DFT results

Formula; Space group; Case; Method; Remark; ω_max(Γ) [cm⁻¹]
Cu2GeSSe2; Cmc2_1; +2.4% (010) biaxial strain; PBEsol; without LO-TO splitting; 313
S2Te2WZr; P3m1; at 4 GPa; r2SCAN+rVV10; without LO-TO splitting; 391